First-principles data

Q: What does mBJ give for macedonite (PbTiO3) (+1% biaxial strain in the (110) plane)?
A: The harmonic mean of the directional hole effective masses is 0.604 m_0.

Task: estimate the LDA+U result for Mg2TiSnO6 (magnesium titanium tin oxide) (R3) (-3.6% biaxial strain in the (10-10) plane) (remark: doubtful).
Answer: harmonic mean of the directional hole effective masses 1.905 m_0

Task: estimate the DFT (LDA) result for 15R-ZnS (R3m) (-3% biaxial strain in the (0001) plane).
Answer: harmonic mean of the directional hole effective masses 0.380 m_0
In experiments on unstrained ZnS (phase not stated), the hole mass is 0.58 m_e (300 K, zincblende and wurtzite not distinguished).

Q: What does r2SCAN+rVV10 give for ScInSi2O7 (C2/m)?
A: The harmonic mean of the directional hole effective masses is 2.801 m_0.

Q: What does DFT-PBE give for Zn2HgTe3 (zinc mercury telluride) (Imm2) (remark: doubtful: the gap is so narrow that the bands may be inverted)?
A: The harmonic mean of the directional hole effective masses is 0.074 m_0.

Q: What does optB88-vdW give for MoSeTe (P-6m2)?
A: The harmonic mean of the directional hole effective masses is 1.082 m_0.

Q: What does DFT-PBE give for ordered Hf0.25Zr0.75O2 (Amm2) (-3% biaxial strain in the (001) plane) (remark: doubtful)?
A: The harmonic mean of the directional hole effective masses is 1.258 m_0.

Q: What does DFT (LDA) give for ordered Cd0.5Zn0.5S0.5Se0.5 (P3m1) (on the lattice of MgZnSSe)?
A: The harmonic mean of the directional hole effective masses is 0.294 m_0.

Q: What does DFT-PBEsol give for an isolated sheet of LaTe2I2?
A: The harmonic mean of the directional hole effective masses is 2.907 m_0.

Q: What does r2SCAN+D3(BJ) give for Ge5SiN8 (I-4) (remark: doubtful)?
A: The harmonic mean of the directional hole effective masses is 1.447 m_0.

Q: What does DFT-r2SCAN give for ordered PbZr0.5Ti0.5O3 (Pmm2) (remark: doubtful)?
A: The harmonic mean of the directional hole effective masses is 0.591 m_0.

Task: estimate the rev-vdW-DF2 result for AlB4N4P (Cm) (remark: doubtful).
Answer: harmonic mean of the directional hole effective masses 0.455 m_0